DFT results

compound & method & remark & shortest Al-Ru distance (adsorbate Al, surface Ru) [Å] & shortest Al-Al bond length at the adsorbate/surface interface [Å] & shortest C-Ru distance (adsorbate C, surface Ru) [Å] & maximum Al-C bond length within the adsorbate [Å] & longest C-C bond length in the adsorbate [Å] \\
\hline
Al(CH3)2Cp adsorbed on Al/Ru-terminated RuAl(110) & rev-vdW-DF2 & an adsorbate's ring lies on the surface, and has nearly left its metal; some starts fell apart, so it may be short-lived & 2.58 & 2.60 & 2.25 & 2.06 & 1.52 \\